ordered MgIn$_{0.5}$Ga$_{0.5}$ in No. 22 was studied in r2SCAN+D3(BJ) (remark: doubtful: it includes the strain energy of another functional's geometry), where its energy of mixing from In3Ga and Mg3Ga in the I4/mmm structure equals -72.21 meV/atom.